DFT results

5-atom magnesium cluster supported on bare β-Mo2N(001), energetically best mounded or standing shape | DFT-PBEsol | shortest Mg-Mg distance in the cluster: 3.07 Å | shortest distance to a surface N atom: 2.14 Å | Σq_Bader over the cluster atoms: 3.66 e | Hirshfeld-partitioned net spin moment on the supported cluster: 0.0 μB | cluster–support adhesion energy, E_adh (gas-phase cluster fixed in the adsorbed geometry as reference, positive for binding): 7.83 eV
OH-terminated α-cristobalite SiO2(101) bearing 4.9 single Si–OH groups per square nanometer, C atom (in C6H18ClInSbSi2; bonded to 3 H and Si; one of 6 alike) of the adsorbed product of the step O-InCl2* + Sb(SiMe3)3 → O-InCl(Sb(SiMe3)2)* + SiMe3Cl (earlier: InCl3 monomer binds at O-H and loses Cl as HCl), adsorbate coverage of 0.61 per nm² | PBEsol ΔSCF on r2SCAN+rVV10 geometries (remark: not checked against measurements; the product may have lower forms; less sure, as electrons probably drifted into a level that the hole pulls down) | core-level C 1s binding-energy shift (relative to C bonded to 3 H and Si in gaseous Sb(SiMe3)3): 0.24 eV
6-atom tungsten nucleus on the surface of monolayer WS2, most stable cluster geometry obtained, surface reaction not included | r2SCAN+rVV10 (remark: this method missed its lab check; the intact adatom is only metastable; rests on an intact structure that is metastable against reacting with the surface) | E_detach (one atom to an isolated adatom): 5.48 eV
amorphous ternary oxide containing gallium and zinc in a mole ratio of 1 to 1, Ga atom (neighbours O at 1.81, 1.88, 1.89, 2.04 and 2.08 Å; nearest metal Ga at 2.87 Å; 4.92 Å from the defect) at an O vacancy holding one H (charge 0; as H on metal; the missing O was bonded to 2 Ga and 1 Zn; nearest metals Ga at 1.7 Å, Ga at 1.9 Å, Zn at 2.3 Å, Zn at 3.0 Å and Zn at 3.3 Å) | HSE06 on r2SCAN geometries (remark: a learned potential made the glass; it may ionize in a larger cell; this form is never the stable one in HSE06) | atomic s spin population ρs in the PAW sphere: 0.008 electrons | α minus β p-electron population in the atom's PAW sphere: 0.006 electrons | d-projected spin population within the atomic PAW sphere: 0.001 electrons
the gas-phase abstraction Ta(CH3)3Cl2 + CF3 → Ta(CH2)(CH3)2Cl2 + CHF3 | PBE0-D3(BJ)//ωB97X-D3(BJ) (remark: the same calculation in ωB97M-V missed its lab check on activation energies) | ΔH‡ (298 K, doublet path, vs. separated reactants): 18.0 kJ/mol
theta-tantalum nitride (P-6m2, no. 187), (V_Ta + Co_Ta) complex, in the energetically most favorable arrangement on its migration route | DFT-PBEsol (remark: a doubtful electronic state; not checked against measurements) | local moment of the impurity atom: 1.5 μB | change in total magnetic moment due to the defect: 2.0 μB
β-gallium oxide, (Zn_Ga + Sn_Ga) complex, charge +1, spin 1/2, on the Ga site with 4 O at a mean 1.84 Å and the Ga site with 6 O at a mean 2.00 Å, about Cs symmetry, nucleus: O with 1 Zn at 2.02 Å and 2 Ga at 2.05 Å, with the most spin | PBEsol on HSE06 geometries | ¹⁷O hyperfine coupling (Axx + Ayy + Azz)/3: -22.9 MHz | A_dip(¹⁷O) (A∥ = A_iso + 2A_dip): -81.3 MHz | ¹⁷O NQCC: -7.14 MHz | Voronoi spin population of the atom: 0.561 electrons
amorphous ternary oxide containing gallium and zinc in a mole ratio of 1 to 5, O atom (bonded to 2 Ga and 2 Zn at 1.86 to 2.30 Å), quenched, defect-free, sample ID 7 | LAK on r2SCAN geometries (remark: such values missed their lab check; a learned potential made the glass) | ¹⁷O quadrupole coupling constant (C_Q): -3.31 MHz
Zn2SnO4 (P4122) doped to 1.5×10²¹ cm⁻³ with Mo on the Zn sublattice (6.25% of sites), r2SCAN cell dimensions of the dopant-free crystal, periodic neutral dopants on 6-coordinate sites with O ligands, spin-orbit effects excluded | LAK on r2SCAN geometries (remark: not checked against measurements) | electron Fermi energy (EF − Ec) with the donors replaced by host atoms and their electrons compensated by jellium: 1.366 eV
reaction CH3CH2OH* → CH3CH2O* + H* on Ru(0001) precovered with 0.6 p-cymene per nm², 1.59 nm² cell, cymene: p-cymene | optB88-vdW//rev-vdW-DF2 (remark: the same calculation in rev-vdW-DF2 missed its lab check on clean surfaces' barriers) | activation barrier relative to the adsorbed reactant: 0.56 eV | reverse activation barrier from the separately adsorbed products: 1.21 eV
amorphous In-Ga-Zn-O (In:Ga:Zn = 2:1:2), O atom (bonded to 3 In and 1 Zn at 2.06 to 2.23 Å), quenched, defect-free, sample ID 5 | LAK on r2SCAN geometries (remark: such values missed their lab check; a learned potential made the glass) | ¹⁷O quadrupole coupling constant (C_Q): -3.50 MHz
near-interface O vacancy in Al2O3/Ge(001), depth 0.4 Å into a-Al2O3 above interface 1, the upper Ge(001) face | DFT-HSE06 (remark: one site in one model; a metastable level; includes a wider rearrangement of the stack; the carrier is trapped on other atoms nearby; its rebonding leaves an atom further out short of a bond; this method missed its lab check) | -1/-2 CTL with respect to the VBM of Ge: 0.59 eV
reaction Ni(iPr-amd)2* → Ni(iPr-amd)* + iPr-amd* on Al/Ni-terminated NiAl(110) precovered with 1.8 CH3CH(CH2)CH3 per nm², 1.64 nm² cell, iPr-amd: N,N'-diisopropylacetamidinate | harmonic transition-state theory on rev-vdW-DF2 (remark: this method missed its lab check on clean surfaces' barriers; the barrier may be far too high, as the path may not begin at the reactant's lowest pose; the surface itself rearranges; the layer rearranges into a higher form than its reference, and a lower one may exist; may be too fast, as any rise to the separated fragments isn't counted) | log10 of the forward rate coefficient in s⁻¹ at 200 °C: -4.1 | log10 of the forward rate coefficient in s⁻¹ at 300 °C: -1.2 | log10 of the forward rate coefficient in s⁻¹ at 400 °C: 0.9
monoclinic HfO2 (P21/c), Si on Hf's site next to W on Hf's site, net spin 1 μB at charge +1 and 2 μB at charge 0, in a metastable form at charge 0 | HISS + one-dimensional multiphonon theory with HSE06 coupling (remark: from an extrapolated curve; other routes probably dominate; such values missed their lab check badly, and real capture can be far faster) | direct MPE electron capture cross section at 300 K (initial charge +1): 4.3e-16 cm²
hydrolysis of the Ge–Si bond in the SiGe cluster model GeH2(SiH3)-SiH3 by H2O in aqueous solution, pure water, 2 explicit water molecules added, direct reaction, no adduct formed | LC-ωPBE-D3(BJ)/SMD//B3LYP-D4 (remark: this method missed its lab check; the change with temperature is unreliable; ωB97M-V's barriers for Ge and SiGe are far above those from measured etch rates) | log10(k_Eyring/s⁻¹) per bond at 80 °C in pure water: -21.5 | log10(k_Eyring/s⁻¹) per bond at 160 °C in pure water: -16.6
Hf0.5Zr0.5O2 (Pca2₁) doped with Sn at 6.25% of the cation sublattice, (001) layer under equibiaxial strain of 0%, one Hf15Zr15Sn2O64 special quasi-random cell, domain-wall-free switching through Pbcm with oxygen displaced across the cation layers | r2SCAN+rVV10 (remark: not checked against measurements) | switching barrier Eb: 149.9 meV per formula unit | end-point energy difference of the switching path (final minus initial) at fixed dopant arrangement: 0.6 meV per formula unit | spontaneous polarisation along c, taken as half the switched charge: 69.0 μC cm⁻²
amorphous ternary oxide containing indium and zinc in a mole ratio of 1 to 2, O atom (bonded to 1 In and 2 Zn; 3.15 Å from the defect) at interstitial H (charge -1; as a hydroxyl; nearest metals Zn at 2.5 Å, Zn at 2.6 Å, Zn at 2.6 Å, In at 2.7 Å and In at 2.7 Å) | HSE06 on r2SCAN geometries (remark: such values missed their lab check; a learned potential made the glass; it may ionize in a larger cell; metals trap two of the electrons, and in HSE06 such forms are almost never as stable as charge +1; includes a lasting rearrangement of the glass) | ¹⁷O quadrupole coupling constant (C_Q): 5.05 MHz
isolated Pt atom adsorbed at the B-type ledge of Zr(0001) (triangular microfacet geometry) | DFT-PBEsol (remark: the same calculation in r2SCAN+rVV10 missed its lab check on barriers) | terrace hopping barrier, upper terrace: 0.283 eV | Ed for hopping along the lower side of the step edge: 0.126 eV | E_hop for descent over the step (from the upper edge): 1.493 eV | ΔEES for the hopping mechanism, ETS(descent) − ETS(terrace): 1.241 eV | step-edge exchange barrier for downward transport, referenced to the adatom at the upper edge: 0.341 eV | ΔEES for the exchange mechanism, ETS(descent) − ETS(terrace): 0.088 eV
Si0.5Ge0.5(100) (2×1) reconstruction with one F on each atom of the dimers, etch step F2(g) → F (on a further Ge) + F (on its neighbour Si and the site's own Ge), with the surface's Si-Ge (the named bond) parted (the first reaction of F2 near the Ge-Si back bond of (*Si)2(*SiF)GeF), near the site: one Si atom starts bonded to Si at 2.35, Ge at 2.39, Ge at 2.40, Ge at 2.40 Å, 1.22 nm² cell | rev-vdW-DF2//r2SCAN+rVV10 (remark: r2SCAN+rVV10 missed its lab check on barriers; another bond may react more easily; one random arrangement of the alloy) | barrier height measured from the adsorbed state: 0.02 eV | transition-state energy relative to the separated reactants: -0.17 eV | reverse activation energy: 4.69 eV | overall energy barrier (largest energy rise from any state to any later state): 0.02 eV
hydroxylated hexagonal La2O3(0001), with 10.0 OH per nm², C atom (in C2H3O2; bonded to 3 H and C) of the adsorbed product of the step OH* + AcOH → OAc* + H2O, coverage 0.83 per nm² | r2SCAN ΔSCF on r2SCAN+rVV10 geometries (remark: not checked against measurements; one of several forms of this termination; the surface is metastable, as it has a lower form; the product may have lower forms) | initial-state C 1s CLS vs. C with 3 H and one C as nearest neighbors in AcOH vapor: -0.60 eV
isolated Mn atom adsorbed at the B-type ledge of Re(0001) (triangular microfacet geometry) | transition-state theory on PBEsol with r2SCAN+rVV10's prefactor (remark: the same calculation in r2SCAN+rVV10 missed its lab check on barriers) | jump rate per path over the step edge to the lower terrace at 25 °C: 56000 s⁻¹ | jump rate per path over the step edge to the lower terrace at 100 °C: 1.7e+06 s⁻¹ | jump rate per path over the step edge to the lower terrace at 250 °C: 8.2e+07 s⁻¹ | jump rate per path over the step edge to the lower terrace at 400 °C: 7.1e+08 s⁻¹
Mo (molybdenum) (Im-3m, no. 229), cleavage fracture on a (100) plane decorated with Mg_Mo substitutional defects, Mg areal density 2.52 nm⁻², i.e. 1 per 4 in-plane primitive cells, uncharged cell, interlayer spacing 1.58 Å at the cut | DFT-r2SCAN (remark: r2SCAN probably overstates the clean faces' magnetism) | unrelaxed E_sep (opening δ = 0.25 Å): 0.402 J m-2 | unrelaxed E_sep (opening δ = 0.45 Å): 1.058 J m-2 | unrelaxed E_sep (opening δ = 0.61 Å): 1.661 J m-2 | unrelaxed E_sep (opening δ = 0.65 Å): 1.814 J m-2 | unrelaxed E_sep (opening δ = 0.9 Å): 2.739 J m-2 | unrelaxed E_sep (opening δ = 1.4 Å): 4.219 J m-2
amorphous ternary oxide containing indium and gallium in a mole ratio of 1 to 2, O atom (bonded to 3 Ga; 2.96 Å from the defect) at an O vacancy (charge 0; the missing O was bonded to 1 In and 2 Ga; nearest metals Ga at 1.5 Å, In at 1.9 Å, Ga at 2.4 Å, In at 3.2 Å and Ga at 3.6 Å) | HSE06 on r2SCAN geometries (remark: such values missed their lab check; a learned potential made the glass) | ¹⁷O quadrupole coupling constant (C_Q): 4.58 MHz
Rh(111)-supported Re4 cluster, unreacted with the surface | RPBE (remark: the same calculation in r2SCAN+rVV10 missed its lab check) | energy of the non-flat (heaped or upright) geometry referenced to the flat-lying geometry: 0.84 eV